Compound  System  Method  Remark  Segregation energy relative to a substitutional site in bulk Mo (negative = favorable segregation) [eV]
Mg at the Σ5 (001) twist grain boundary in bcc Mo  substituting for Mo 1.7 Å from the boundary plane, one solute atom per 0.99 nm²  r2SCAN meta-GGA  this method missed its lab check  -0.22